Within LAK on r2SCAN geometries, an O atom (bonded to 3 In; 2.69 Å from the defect) at an O vacancy with one H 2.5 Å away (charge -1; as H on metal; the missing O was bonded to 3 In; the metals nearest to the vacant site are In at 1.7 Å, In at 2.0 Å, In at 2.5 Å, In at 3.3 Å and In at 4.0 Å) in amorphous In2O3 (remark: such values missed their lab check; a learned potential made the glass; it may ionize in a larger cell; metals trap two of the electrons, and in HSE06 such forms are almost never as stable as charge +1) is found to have a ¹⁷O NMR quadrupolar coupling parameter C_Q of 3.48 MHz.
Within GGA-PBEsol, the band of the umbrella of CH3 bonded to C (one mode per cell) at the reacting site after the step O-H* + O-Si(nPr)Cl2* → (O)2Si(nPr)Cl* + HCl (earlier: Si(nPr)Cl3 binds at O-H and loses Cl as HCl) on amorphous SiO2 surface carrying 4.1 × 10¹⁴ OH/cm² (1.5 nm² cell) (remark: not checked against measurements; one small patch, and a learned potential made the glass; the product may have lower forms; rough, from few k-points) is found to have a per-cell infrared absorption intensity summed over x and y in the surface plane of 0.1 km/mol.